Relaxed structures from a DFT study of a vacancy of Cd in CdTe (F-43m)

They can include metastable forms, forms that only their symmetry keeps from distorting, and reference structures, such as a clean host or a free molecule. Many lattices were held, and may come from another functional. Learned potentials proposed many of the starting structures, and made any amorphous part.

A supercell with the defect (107 Cd and 108 Te atoms, charge -2), relaxed in r2SCAN:
215
Lattice="0 0 19.6721 0 19.6724 0 -19.6724 0 0" pbc="T T T"
Cd -13.165 0 0
Cd -6.507 0 0
Cd -9.836 3.267 0
Cd -13.131 6.541 0.003
Cd 0 6.508 0
Cd -16.405 9.836 0
Cd -9.836 9.836 0
Cd -3.267 9.836 0
Cd -6.541 13.131 0.004
Cd 0 13.165 0
Cd -9.837 16.405 0
Cd -16.488 3.186 0.1
Cd -3.185 16.488 0.1
Te -18.193 1.482 1.479
Te -1.482 18.193 1.48
Te -11.485 1.634 1.635
Te -4.879 1.636 1.637
Te -14.77 4.902 1.628
Te -8.191 4.911 1.64
Te -1.635 4.879 1.637
Te -18.037 8.187 1.635
Te -11.479 8.193 1.636
Te -4.911 8.192 1.641
Te -14.761 11.481 1.64
Te -8.193 11.479 1.637
Te -1.634 11.485 1.635
Te -18.037 14.795 1.635
Te -11.481 14.761 1.64
Te -4.902 14.77 1.629
Te -14.795 18.037 1.635
Te -8.187 18.037 1.635
Cd -16.489 0.102 3.184
Cd -19.572 3.185 3.185
Cd -0.101 16.489 3.184
Cd -3.185 19.573 3.185
Cd -9.836 0 3.267
Cd -13.133 3.275 3.274
Cd -6.525 3.253 3.253
Cd -16.398 6.539 3.274
Cd -3.253 6.525 3.253
Cd -9.834 6.55 3.272
Cd -13.122 9.838 3.271
Cd -6.55 9.834 3.272
Cd 0 9.836 3.268
Cd -16.42 13.148 3.252
Cd -9.839 13.122 3.271
Cd -3.274 13.133 3.275
Cd -13.148 16.42 3.252
Cd -6.539 16.398 3.275
Te -14.77 1.628 4.902
Te -8.192 1.64 4.911
Te -1.636 1.636 4.879
Te -18.044 4.902 4.903
Te -11.476 4.915 4.916
Te -4.913 4.913 4.914
Te -14.756 8.195 4.916
Te -8.195 8.195 4.916
Te -1.64 8.192 4.912
Te -18.032 11.481 4.911
Te -11.477 11.476 4.916
Te -4.915 11.476 4.916
Te -14.759 14.759 4.913
Te -8.196 14.757 4.916
Te -1.628 14.77 4.902
Te -18.037 18.037 4.878
Te -11.481 18.032 4.911
Te -4.902 18.044 4.903
Cd -13.132 0.004 6.541
Cd 0 0 6.508
Cd -16.398 3.275 6.539
Cd -3.253 3.253 6.525
Cd -19.669 6.541 6.541
Cd -6.548 6.548 6.549
Cd -16.401 9.838 6.55
Cd -13.125 13.124 6.547
Cd -0.004 13.132 6.541
Cd -16.42 16.42 6.524
Cd -9.839 16.401 6.55
Cd -3.275 16.398 6.539
Cd -6.541 19.669 6.541
Cd -9.834 3.272 6.55
Cd -13.119 6.553 6.553
Cd -9.836 9.836 6.553
Cd -3.272 9.834 6.55
Cd -6.553 13.119 6.553
Te -18.037 1.634 8.187
Te -11.479 1.636 8.193
Te -4.911 1.64 8.192
Te -14.756 4.915 8.196
Te -8.195 4.915 8.196
Te -1.64 4.911 8.192
Te -18.036 8.193 8.193
Te -11.475 8.196 8.197
Te -4.915 8.195 8.196
Te -14.756 11.477 8.195
Te -8.196 11.476 8.197
Te -1.635 11.479 8.193
Te -18.032 14.761 8.192
Te -11.477 14.756 8.195
Te -4.915 14.757 8.196
Te -14.761 18.032 8.192
Te -8.193 18.036 8.193
Te -1.634 18.037 8.187
Cd -16.405 0 9.836
Cd -9.836 0 9.836
Cd -3.267 0 9.836
Cd -13.122 3.272 9.838
Cd -6.55 3.272 9.835
Cd 0 3.268 9.836
Cd -3.272 6.55 9.835
Cd -16.4 6.55 9.838
Cd -9.836 6.553 9.836
Cd -13.119 9.836 9.836
Cd -6.553 9.836 9.836
Cd 0 9.836 9.836
Cd -16.401 13.122 9.834
Cd -9.837 13.119 9.836
Cd -3.272 13.122 9.838
Cd -13.122 16.401 9.833
Cd -6.55 16.4 9.838
Cd 0 16.405 9.836
Te -14.761 1.64 11.481
Te -8.192 1.635 11.48
Te -1.634 1.634 11.486
Te -18.032 4.911 11.481
Te -11.476 4.915 11.477
Te -4.914 4.914 11.478
Te -14.755 8.195 11.477
Te -8.195 8.195 11.477
Te -1.635 8.192 11.48
Te -18.036 11.479 11.479
Te -11.475 11.476 11.476
Te -4.915 11.476 11.477
Te -14.757 14.757 11.477
Te -8.195 14.756 11.477
Te -1.64 14.761 11.48
Te -18.037 18.037 11.485
Te -11.479 18.036 11.479
Te -4.911 18.032 11.481
Cd -6.539 0.004 13.133
Cd -16.419 3.253 13.147
Cd -9.837 3.271 13.122
Cd -3.274 3.274 13.135
Cd -13.124 6.548 13.124
Cd -0.004 6.54 13.132
Cd -6.553 6.553 13.119
Cd -16.4 9.834 13.122
Cd -9.836 9.836 13.119
Cd -3.272 9.838 13.122
Cd -19.669 13.131 13.131
Cd -13.119 13.119 13.119
Cd -6.548 13.124 13.124
Cd -16.398 16.398 13.133
Cd -9.834 16.4 13.122
Cd -3.253 16.419 13.147
Cd -13.132 19.669 13.131
Cd 0 0 13.164
Te -18.036 1.636 14.793
Te -11.48 1.639 14.761
Te -4.899 1.626 14.773
Te -14.758 4.913 14.759
Te -8.194 4.914 14.758
Te -1.626 4.9 14.773
Te -18.032 8.192 14.761
Te -11.476 8.195 14.757
Te -4.914 8.194 14.758
Te -14.756 11.476 14.757
Te -8.195 11.476 14.757
Te -1.64 11.48 14.761
Te -18.044 14.77 14.77
Te -11.476 14.757 14.757
Te -4.913 14.759 14.759
Te -14.77 18.044 14.77
Te -8.191 18.032 14.762
Te -1.635 18.036 14.793
Cd -9.836 0 16.405
Cd -13.147 3.253 16.419
Cd -6.538 3.274 16.399
Cd -16.419 6.526 16.419
Cd -9.837 6.55 16.4
Cd -3.274 6.538 16.398
Cd -13.122 9.834 16.4
Cd -6.55 9.838 16.4
Cd 0 9.836 16.405
Cd -16.398 13.133 16.397
Cd -9.834 13.122 16.4
Cd -3.253 13.147 16.419
Cd -13.134 16.398 16.397
Cd -6.525 16.419 16.419
Cd -3.181 0.099 16.491
Cd -0.1 3.182 16.49
Cd -19.572 16.488 16.487
Cd -16.488 19.573 16.487
Te -14.794 1.636 18.036
Te -8.187 1.634 18.038
Te -18.036 4.879 18.036
Te -11.48 4.911 18.032
Te -4.899 4.899 18.046
Te -14.761 8.192 18.032
Te -8.192 8.192 18.037
Te -1.634 8.187 18.038
Te -18.038 11.485 18.038
Te -11.479 11.479 18.036
Te -4.911 11.48 18.033
Te -14.771 14.77 18.044
Te -8.192 14.761 18.032
Te -1.636 14.794 18.036
Te -11.485 18.037 18.038
Te -4.878 18.036 18.037
Te -1.475 1.475 18.198
Te -18.193 18.193 18.19
Cd -3.181 3.182 19.574
Cd -16.489 16.489 19.571
Cd -6.539 6.54 19.668
Cd -13.132 13.132 19.668
